Pt7In (space group Fm-3m), (110) facet by r2SCAN → electron work function 4.98 eV
Nb6FeRh (space group Pm-3), (201) facet by r2SCAN → electron work function 4.05 eV
Pd13S2 (space group P-1), (001) facet by RPBE → electron work function 4.75 eV
Sc2AlH2 (space group I4/mmm), (103) facet by r2SCAN → electron work function 3.73 eV
Fe7Co4Ga (space group C2/m), (40-1) facet by r2SCAN → electron work function 4.76 eV
NiCu4Al5 (space group C2/m), (11-1) surface, no spin by r2SCAN → electron work function 4.34 eV
Y3SiS2 (space group Immm), (103) surface by r²SCAN+rVV10 → electron work function 3.05 eV
Zr5S2 (space group C2/c), (201) surface by r²SCAN+rVV10 → electron work function 3.55 eV
Cu4TeSe5 (space group Pmmn), (100) facet by r2SCAN → electron work function 5.31 eV
Sc2AsS (space group R-3m), (10-14) surface by r2SCAN → electron work function 3.25 eV
HfZr3 (space group P63/mmc), (10-13) facet by r2SCAN → electron work function 3.74 eV
Ta2VO6 (space group P42/mnm), (110) surface by PBEsol → electron work function 4.32 eV